Computed values

| Crystal | Space group | Theory | Incompressibility [GPa] |
|---|---|---|---|
| LaMnRuO<sub>6</sub> | P312 | r2SCAN+rVV10 | 158 |
| MnCoB | Fmmm | r2SCAN meta-GGA | 201 |
| CuPdO2 | P42/mmc | r2SCAN+U+rVV10 | 178 |
| Li<sub>2</sub>MnRh<sub>2</sub>O<sub>5</sub> | P3m1 | r2SCAN+U | 129 |
| Y2NiAs2 | P63/mmc | r2SCAN meta-GGA | 102 |
| V<sub>6</sub>Fe<sub>12</sub>Ga<sub>5</sub>Ge | Cmmm | r2SCAN meta-GGA | 160 |
| Li<sub>8</sub>Mn<sub>3</sub>Hf<sub>4</sub>O<sub>15</sub> | Cm | r2SCAN+U | 95 |
| infinite-layer LaNiO<sub>2</sub> | - | r2SCAN meta-GGA | 160 |
| LiNbFeGa | F-43m | GGA-PBEsol | 148 |
| Ag2SnTe3 | Fddd | r2SCAN+rVV10 | 62 |
| NiSi2 | Fm-3m | r2SCAN meta-GGA | 163 |
| K<sub>2</sub>Ag<sub>4</sub>Te<sub>3</sub> | C2/m | r2SCAN+rVV10 | 29 |